Simulation summary

Formula & Functional & Valence-band offset (Li₂Se minus B₆As) [eV] & Conduction-band offset (Li₂Se minus B₆As) [eV] \\
\hline
Fm-3m Li₂Se(110)/R-3m B₆As(10-11) heterointerface & r2SCAN+rVV10 with HSE06 band edges & -0.72 & -0.43 \\